Computed values

- trigonal BaRu2O6 in P-31m, (10-11) surface plane, terminated by 2 O over Ru, from the bulk band edges: r²SCAN ionization potential (IP) 5.71 eV